Mg2In3Ga4 [P-1, no. 2] / r2SCAN / spectral extent of optical hyperbolicity 0.00 eV / mean interband ε″ (800–2500 nm) 88
CaScSe2 [P4/nmm, no. 129] / r2SCAN / spectral extent of optical hyperbolicity 0.59 eV / mean interband ε″ (800–2500 nm) 7.4
Pd7SnBi2P2 [I4/mmm, no. 139] / r2SCAN / spectral extent of optical hyperbolicity 0.00 eV / mean interband ε″ (800–2500 nm) 44
Tb2Ni2In [P4/mbm, no. 127] / r2SCAN / spectral extent of optical hyperbolicity 0.00 eV / mean interband ε″ (800–2500 nm) 43
LaCu4Ga [Cmmm] / r2SCAN / spectral extent of optical hyperbolicity 0.00 eV / mean interband ε″ (800–2500 nm) 46
SrNiIn4 [Cmcm] / r2SCAN / spectral extent of optical hyperbolicity 0.00 eV / mean interband ε″ (800–2500 nm) 45
Pd3Sn2Ge [P21/m, no. 11] / r2SCAN / spectral extent of optical hyperbolicity 0.00 eV / mean interband ε″ (800–2500 nm) 45
Mg3Cu2Al7 [R-3m] / r2SCAN / spectral extent of optical hyperbolicity 0.00 eV / mean interband ε″ (800–2500 nm) 71